At the HSE06 level, vacant O site near the boundary between non-crystalline ZrO2 and non-crystalline Al2O3 (1.9 Å into the amorphous Al2O3 from interface 1) (remark: one site in one model; shallow levels aren't counted; includes a wider rearrangement of the stack; a lower structure may be missing) shows an equilibrium charge state for EF = E_VBM of a-ZrO2 of 2 e and a stable charge state at the CBM of amorphous ZrO2 of 0.00 e.